Simulation summary

[HSE06] Pd2Si3 in P63/mmc, #194: DOS near EF (about ±0.2 eV) = 0.215 states/eV per atom
[HSE06] hexagonal Ni3N, +0.5% [1-100] uniaxial strain: DOS near EF (about ±0.2 eV) = 0.327 states/eV per atom
[r2SCAN] YTiPd6 in Pmm2, on the lattice of YTiAu6: DOS near EF (about ±0.2 eV) = 0.522 states/eV per atom
[HSEsol+SOC] Ir8Ni in I4/mmm, #139: DOS near EF (about ±0.2 eV) = 0.854 states/eV per atom
[LAK] RuPd2NiSi4 in Pm, #6: DOS near EF (about ±0.2 eV) = 0.204 states/eV per atom
[LDA] TaRhCoZn in F-43m, #216: DOS near EF (about ±0.2 eV) = 0.887 states/eV per atom, mean Fermi velocity ⟨vF⟩ = 2.506 10⁵ m/s, maximum site-projected spin moment = 0.000 μB
[PBEsol] Co6CuAg in Pmm2, #25, at 7.5 GPa: DOS near EF (about ±0.2 eV) = 0.979 states/eV per atom, spin polarization near the Fermi level = -68.76 %, maximum site-projected spin moment = 1.742 μB
[PBEsol] Lu3As2Se in P-3m1, #164, in the unit cell of Sc3As2Se: DOS near EF (about ±0.2 eV) = 0.215 states/eV per atom
[v2-sregTM] YFe2GeP in I4mm, #107, +2.4% [110] uniaxial strain: DOS near EF (about ±0.2 eV) = 0.521 states/eV per atom
[PBEsol] HfSnMgN in Cmcm, #63, in the unit cell of HfSnZnN: DOS near EF (about ±0.2 eV) = 0.285 states/eV per atom
[LDA] Co2ScO6 in P-31m, #162, in the unit cell of Co2BiO6: DOS near EF (about ±0.2 eV) = 0.661 states/eV per atom, spin polarization near the Fermi level = -83.86 %, maximum site-projected spin moment = 0.888 μB
[PBEsol] Ca2IrRhZn4 in Amm2, #38: DOS near EF (about ±0.2 eV) = 0.401 states/eV per atom